First-principles data

formula & system & functional & W-F distance at the transition state (a bond that the reaction breaks) [Å] & lower bound on the transition state's imaginary frequency [cm-1] \\
\hline
uncovered Mo(110) surface & reaction WF4* → WF3* + F* (further dissociation; following WF6 → WF5* + F* and then WF5* → WF4* + F*; the grafted W is bonded to four Mo of the surface), 1.12 nm² surface cell & r2SCAN+rVV10 & 2.50 & 168 \\